DFT results

2H-MoTe2 in P63/mmc, interstitial Co | hybrid DFT (HSE06) | shortest Co–Mo bond length, q = +1: 2.34 Å | shortest Co–Mo bond length, q = 0: 2.34 Å | shortest Co–Mo bond length, q = -1: 2.35 Å